DFT results

Crystal & Symmetry & System & Theory & Remark & Result & expt. \\
\hline
gaseous HfCpCl2 & - & name: dichloro(cyclopentadienyl)hafnium & binary-encounter-Bethe (BEB) theory on Hartree-Fock orbitals with an ωB97M-V threshold & not checked against measurements; Hartree-Fock's electronic state may differ from DFT's & Maxwellian electron-impact ionization rate coefficient at T$_e$ = 2 eV 9.5e-16 m³/s; Maxwellian electron-impact ionization rate coefficient at T$_e$ = 3 eV 5.8e-15 m³/s; Maxwellian electron-impact ionization rate coefficient at T$_e$ = 5 eV 3.2e-14 m³/s; Maxwellian electron-impact ionization rate coefficient at T$_e$ = 10 eV 1.5e-13 m³/s & - \\
rock-salt TiN & Fm-3m & - & rev-vdW-DF2 & not checked against measurements & formation enthalpy -1.91 eV/atom & formation enthalpy = -338.1 kJ/mol (cubic, 298 K) \\
the aqueous equilibrium [AlF2(H2O)4]⁺ ⇌ [AlF2(OH)(H2O)3] + H⁺ & - & - & PBE0-D3(BJ)/SMD//B3LYP-D4 with no outer waters and a literature proton hydration energy & the same calculation in ωB97M-V/SMD missed its lab check; the method's mean absolute error on like measurements is 4.1 log units & pKa value at 25 °C 6.7 & - \\
Al$_3$Zr$_5$ & I4/mcm & - & rev-vdW-DF2 & - & average volume per atom 20.4 Å³/atom & - \\